- fluorinated m-HfO2(-111) with 18.3 F/nm², ligand transfer F* + CCl4 → Cl* + CFCl3, which hands Cl to a top Hf atom (originally bonded to 5 F and 3 O), 1.31 nm² cell: ωB97M-V//r²SCAN+rVV10 (remark: not checked against measurements; the starting site has a lower form; the surface is metastable, as it has a lower form) adsorption energy E_ads prior to reaction, with negative values for exothermic adsorption -0.49 eV, energy of the adsorbed product state with respect to the separated reactants 0.35 eV, energy change of reaction at infinite separation of reactants and products, using the lowest-energy form of the surface found 0.16 eV
- reaction Ti(CH3)2Cp2(g) + 2/3 Si3H8(g) → TiSi2(s) + 4 CH3CCH(g) + 8/3 H2(g): RPBE//rev-vdW-DF2 (remark: this method missed its lab check, putting depositions too far uphill) reaction energy (electronic) 4.85 eV, Gibbs free energy of reaction at 200 °C and 1 bar partial pressure of each gas 0.92 eV, Gibbs free energy of reaction at 300 °C and 1 bar partial pressure of each gas 0.19 eV, Gibbs free energy of reaction at 400 °C and 1 bar partial pressure of each gas -0.55 eV